Task: estimate the PET-OMat-S (machine-learned potential) result for a neutral Te-on-V antisite in V2Te3 (R-3c) (30-atom cell, Te-rich).
Answer: defect formation energy 1.16 eV

Task: estimate the r2SCAN+D3(BJ)-ATM result for a neutral H interstitial (H_{i}) in monoclinic ordered InP0.25As0.75 (Pm) (32-atom supercell, elemental reference states) (remark: doubtful).
Answer: defect formation energy 1.45 eV

Task: estimate the HSE06 hybrid DFT result for a neutral vacancy on the Ni sublattice (VNi) in hexagonal CaNi2Ga (P6_3/mmc) (32-atom supercell, elemental reference states) (remark: doubtful: it includes the strain energy of another functional's geometry).
Answer: defect formation energy 0.73 eV

Task: estimate the r2SCAN meta-GGA result for a neutral vacancy on the Pd sublattice (VPd) (8-fold site) in tetragonal Pd7SnSb2 (I4/mmm) (30-atom supercell, elemental reference states).
Answer: defect formation energy 0.94 eV

Q: What does r2SCAN meta-GGA give for a neutral Ag vacancy (site 1 of 2) in AgSbTe2 (P-3m1) (36-atom cell, from the pure elements)?
A: The defect formation energy is 0.51 eV.

Q: What does SevenNet-0 (machine-learned potential) give for a neutral vacancy on the F sublattice (VF) (site 3 of 3) in triclinic Cs3YF6 (P-1) (30-atom supercell, elemental reference states)?
A: The defect formation energy is 4.46 eV.

Task: estimate the DFT-LDA result for a neutral vacancy on the As sublattice (VAs) (site 1 of 3) in monoclinic Y6PAs5 (C2/m) (36-atom supercell, elemental reference states) (remark: doubtful: it includes the strain energy of another functional's geometry).
Answer: defect formation energy 3.61 eV

Q: What does HSE06 hybrid DFT give for neutral antisite Pd on the Ir sublattice (PdIr) in tetragonal Ti3Ir2Pd (P4/mmm) (24-atom supercell, elemental reference states) (remark: doubtful: it includes the strain energy of another functional's geometry)?
A: The defect formation energy is 0.77 eV.

Task: estimate the MACE-MPA-0 (machine-learned potential) result for a neutral Sn interstitial in Ba2LaPd4Sn3 (P-4m2) (30-atom cell, from the pure elements) (remark: doubtful).
Answer: defect formation energy 0.80 eV

Q: What does HSE06 hybrid DFT give for a neutral vacancy on the Sb sublattice (VSb) in monoclinic GaAl2PSb2 (Cm) (30-atom supercell, elemental reference states) (remark: doubtful: it includes the strain energy of another functional's geometry)?
A: The defect formation energy is 3.61 eV.

Q: What does DFT-LDA give for a neutral As vacancy in AlB3P3As (Pm) (32-atom cell, from the pure elements) (remark: doubtful: it includes the strain energy of another functional's geometry)?
A: The defect formation energy is 2.93 eV.

Q: What does HSE06 hybrid DFT give for a neutral Al vacancy (next to 12 Ag) in Ag8Al3 (C2/m) (33-atom cell, Al-rich) (remark: doubtful: it includes the strain energy of another functional's geometry)?
A: The defect formation energy is 0.89 eV.

Q: What does HSE06 hybrid DFT give for a neutral vacancy on the Al sublattice (VAl) in cubic CrIrAl2 (Fm-3m) (32-atom supercell, elemental reference states) (remark: doubtful: it includes the strain energy of another functional's geometry)?
A: The defect formation energy is 1.78 eV.

Task: estimate the HSE06 hybrid DFT result for neutral antisite Y on the In sublattice (YIn) (site 1 of 3) in orthorhombic YSc2In3N6 (Pmm2) (24-atom supercell, elemental reference states) (remark: doubtful: it includes the strain energy of another functional's geometry).
Answer: defect formation energy -4.14 eV

Q: What does HSE06 hybrid DFT give for a neutral vacancy on the O sublattice (VO) in trigonal CdGeTeO6 (P312) (27-atom supercell, elemental reference states)?
A: The defect formation energy is 2.71 eV.

Task: estimate the r2SCAN meta-GGA result for a neutral vacancy on the Se sublattice (v_{Se}) (next to 2 V) in orthorhombic CsVSe3 (C222_1) (40-atom supercell, elemental reference states).
Answer: defect formation energy -0.08 eV